DFT results

Formula & Symmetry & Case & Method & Remark & ΔE_sub [eV] \\
\hline
Ti3Nb2N5 & C2/m & O substituting for N (site 3 of 3), 1 in 15 & r²SCAN & doubtful: it includes the strain energy of another functional's geometry & -1.67 \\
C15 Mo2Zr & - & tantalum-on-molybdenum substitution, substitution level 1/16 & AM05 & doubtful: it includes the strain energy of another functional's geometry & 0.01 \\
Li2SrGeS4 & I-42m & Al substituting for Ge, under +0.8% of biaxial strain in the (001) plane, 1 in 4 & LDA & - & -0.32 \\
ScLuSi2O7 & No. 5 & chlorine-on-oxygen substitution (site 3 of 4), substitution level 1/21 & PBE & doubtful: it includes the strain energy of another functional's geometry & 5.03 \\
fluorite-type CoSi2 & No. 225 & nickel-on-cobalt substitution, substitution level 1/8 & PBE & - & 0.07 \\
PtK2F6 & No. 164 & cesium-on-potassium substitution, substitution level 1/12 & PET-OMAD-S (machine-learned potential) & - & 0.06 \\
L10 NiCu & - & palladium-on-nickel substitution, substitution level 1/16 & MACE-MPA-0 (machine-learned potential) & - & -0.20 \\
ordered In1.5Ga0.5O3 & No. 146 & tungsten-on-indium substitution (site 3 of 3), substitution level 1/12 & PBE & doubtful & 1.06 \\
YSc2InN4 & I-4m2 & Ca substituting for Y, 1 in 4 & vdW-DF-cx & doubtful: it includes the strain energy of another functional's geometry & 2.42 \\
AlGa2PAs2 & No. 119 & zinc-on-aluminum substitution, substitution level 1/5 & PET-OMat-S (machine-learned potential) & - & 0.79 \\
ordered Ge0.25Si0.75O2 & No. 12 & nitrogen-on-oxygen substitution (site 1 of 3), substitution level 1/24 & LDA & doubtful: it includes the strain energy of another functional's geometry & 4.45 \\
ordered In0.25Ga0.75Se0.5S0.5 & No. 156 & aluminum-on-indium substitution, substitution level 1/4 & LDA & doubtful: it includes the strain energy of another functional's geometry & -0.96 \\
Li & No. 164 & substitutional gallium, substitution level 1/72 & PBEsol & - & -0.72 \\
Si6C5Ge & Pmm2 & Al substituting for Si (site 3 of 4), 1 in 24 & PET-OMat-S (machine-learned potential) & - & -0.05 \\
AlGa2NAs2 & No. 44 & zinc-on-gallium substitution (next to 4 As), substitution level 1/10 & PET-OMAD-S (machine-learned potential) & - & 0.55 \\
Pt3SnS6Se2 & No. 156 & iodine-on-selenium substitution (site 2 of 2), substitution level 1/6 & PBE+D3(BJ) & - & 0.93 \\
ordered MoSSe0.5Te0.5 & No. 156 & antimony-on-molybdenum substitution (site 4 of 4), substitution level 1/12 & LDA & - & 4.16 \\
SnZrTe4 & No. 164 & aluminum-on-tin substitution, substitution level 1/4 & r²SCAN & doubtful: it includes the strain energy of another functional's geometry & -0.54 \\
MgSiO3 & No. 155 & aluminum-on-silicon substitution, substitution level 1/8 & PBE & - & 0.98 \\
cubic InN & - & tin-on-indium substitution, substitution level 1/16 & PBEsol & doubtful: it includes the strain energy of another functional's geometry & -0.09 \\
CuAu-ordered GaSb0.5As0.5 & No. 115 & selenium-on-antimony substitution, substitution level 1/8 & WC & doubtful & -0.30 \\
ZnS & R3m & Br substituting for S, under -1% of biaxial strain in the (111) plane, 1 in 16 & PBE & doubtful: it includes the strain energy of another functional's geometry & 2.12 \\
WSTe & P-6m2 & Bi substituting for Te, 1 in 8 & r²SCAN & doubtful: it includes the strain energy of another functional's geometry & 1.34 \\
Zn2MgS2Se & No. 156 & iodine-on-selenium substitution, ε_biaxial = +1.5%, strain plane (0001) in the ordered-cell basis, doping level 1/4 & revTPSS & doubtful: it includes the strain energy of another functional's geometry & 1.97 \\